## cubic Li$_{3}$Ag [Pm-3m, No. 221]
DFT (PBEsol) results
direction-averaged Drude plasma frequency: 6.175 eV
orientationally averaged ρλ figure of merit: 11.04 10⁻¹⁶ Ω m²
mixing energy relative to Li and Ag in the Fm-3m structure: -104.6 meV atom⁻¹

## trigonal Zn$_{2}$AsI [P3m1, No. 156]
DFT (PBEsol) results
remark: doubtful: the gap is so narrow that the bands may be inverted
electron effective mass: 0.11 m_0